DFT results

When La4RuPd2 in C2/m is calculated with r²SCAN, the width of hyperbolic range is 0.00 eV and the mean interband ε2 from 800 to 2500 nm is 36.
When AlGa2Cu6 in C2/m, #12 is calculated with r²SCAN, the width of hyperbolic range is 0.00 eV and the mean interband ε2 from 800 to 2500 nm is 27.